First-principles data

1. Co-Cu compound CoCu3 (No. 166): DFT (PBEsol) V/N 11.1 Å³ per atom
2. AlAs4BGa2 (No. 6): DFT (PBE) Al–neighbour distance averaged over the 4 closest atoms 2.455 Å, B–neighbour distance averaged over the 4 closest atoms 2.185 Å